- Ga3Tl3Zn7CsSb13 (R3c), temperature: 300: Boltzmann equation in PET-MAD, on a structure that the potential relaxed and DFT didn't wave-like tunneling fraction of κL at 300 K from the Boltzmann transport equation with a machine learning potential 46.24 %, 4-phonon scattering normalised by total scattering for heat-transporting modes at 300 K (phonon Boltzmann equation, MLFF) 13.3 %, phonon mean free path at which the normalized cumulative κL reaches 0.5 (BTE with an MLFF, T = 300 K) 3.9 nm, κph(300 K) along a from Boltzmann transport with a machine-learned force field 0.31 W/(m K), lattice thermal conductivity κb at 300 K from BTE calculations with an ML potential 0.31 W/(m K), c-axis κ_lat at 300 K from Boltzmann transport with a machine-learned force field 0.30 W/(m K)